First-principles data

PBEsol on rescaled RPBE geometries predicts that hydrogen in an interstitial position (H_{i}) in Co (cobalt metal) (P63/mmc, hexagonal) (FM, at 1 bar H2, compound formation neglected) has a log10 of the equilibrium concentration of dissolved H in atoms per host atom at 400 °C of -2.3 and a log10 of the equilibrium concentration of dissolved H in atoms per host atom at 800 °C of -2.7.